Compound, Space group, Method, Result
orthorhombic HgF₂ (mercury(II) fluoride), Cmce, GW (G0W0 from r2SCAN), theoretical band gap 3.48 eV
cubic SbAs (antimony arsenide), P2₁3, r²SCAN, bulk elastic modulus 26 GPa
tetragonal Ir₁₂SrBa₃Na₂K₂Ge₁₂, P4mm, r²SCAN, shear modulus G 34 GPa; Young's modulus (Y) 84 GPa
tetragonal VNbSr₂O₆, I4₁/amd, r²SCAN, shear modulus G 107 GPa; Young's modulus (Y) 266 GPa
tetragonal Au₂MgS₂, I4₁/amd, r2SCAN+rVV10, formation energy from the elements -0.45 eV/atom
Fe2ScIrO6, P-3m1, r²SCAN, maximum local magnetic moment 3.59 μB; magnetization 0.00 T; ferromagnetic stabilization energy relative to the lowest competing magnetic order -256 meV per magnetic atom
ScFe4B, P6/mmm, r²SCAN, bulk elastic modulus 162 GPa
rhombohedral MnKF₆, R-3, r²SCAN, "mean discharge potential against lithium with a lower cut-off of 1.5 V 3.48 V; capacity for lithium uptake on discharge to 1.5 V 644 mAh/g; ΔV/V (Li half-cell, discharged to 1.5 V) 22 %"